At the scattering in proportion to the density of states in r2SCAN with spin-orbit coupling level, In2GeSe (I-42d) (temperature: 300, doping: 20) shows a Seebeck coefficient at 300 K and a hole concentration of 10²⁰ cm⁻³ (scattering rate proportional to the DOS) of 96 μV/K.

According to scattering in proportion to the density of states in r2SCAN with spin-orbit coupling, tetragonal In2GeS (I-42d) (temperature: 300, doping: 20) has a Seebeck coefficient at 300 K and a hole concentration of 10²⁰ cm⁻³ (scattering rate proportional to the DOS) of 136 μV/K.